We ran HSE06 on Pd incorporated on the Cd sublattice (PdCd) in wurtzite cadmium(II) sulfide (remark: less sure for a partly filled d or f shell) and found that its ε(+1/0) − E_v is 0.50 eV, its E_c − ε(+1/0) is 1.73 eV, its ε(0/−1) − E_v is 1.51 eV and its E_c − ε(0/−1) is 0.71 eV.